Simulation summary

| Compound | Symmetry | Method | Volume [Å³/atom] |
|---|---|---|---|
| BaMgAg5P2 | P4/mmm | MACE-MPA-0 (machine-learned potential) | 19.9 |